Simulation summary

Q: What does HSE12s+SOC give for TaHf2CN2 [#107] (lattice fixed to that of Hf2ZrCN2)?
A: The theoretical band gap is 0.00 eV.

Q: What does DFT-PBEsol give for IrNbMoTi [#216] (lattice fixed to that of TiTaNbIr)?
A: The ρ(300 K) is 40.9 μΩ·cm.

Task: estimate the PET-MAD-S 1.6 (machine-learned potential) result for ZnCN2 (zinc cyanamide) [#166].
Answer: G_H 37.21 GPa, VRH Young's modulus 101.1 GPa, elastic stiffness c11 150.6 GPa, elastic stiffness c12 71.15 GPa, elastic stiffness c13 84.89 GPa and elastic stiffness c33 382.3 GPa

Task: estimate the SevenNet-0 (machine-learned potential) result for Zn2Cd2TeS3 [#8].
Answer: ΔH_f -0.62 eV/atom

Q: What does DFT-HSE06 give for Ni2IrNb3 [#123] (lattice fixed to that of Nb3IrPt2)?
A: The lowest optical phonon frequency at Γ (imaginary shown as negative) is 64.71 cm^-1.

Task: estimate the PET-OMat-S (machine-learned potential) result for ZnCd2MgSe4 [#38].
Answer: B_0 46 GPa

Task: estimate the DFT-r2SCAN result for MgO (magnesium oxide) ([001], [110] shear strain component = +3%).
Answer: E_strain 4.086 meV per atom and τ 4.701 GPa

Q: What does DFT-PBEsol give for Be3HgS3Se [#160]?
A: The volume per atom is 17.2 Å^3/atom.

Task: estimate the DFT-r2SCAN result for Ta2NbCN2 [Imm2].
Answer: theoretical band gap 0.00 eV

Task: estimate the PET-OMAD-S (machine-learned potential) result for Zr4Sc [#87].
Answer: G_H 21.47 GPa, VRH Young's modulus 58.71 GPa, elastic stiffness c11 99.13 GPa, elastic stiffness c12 54.12 GPa, elastic stiffness c13 68.62 GPa and elastic stiffness c33 81.91 GPa

Task: estimate the DFT-HSE06 result for InPdCuY [#216].
Answer: lowest optical phonon frequency at Γ (imaginary shown as negative) 71.04 cm^-1

Q: What does DFT (LDA) give for RbIBr2 [R-3m]?
A: The elastic stiffness c44 is -0.88 GPa.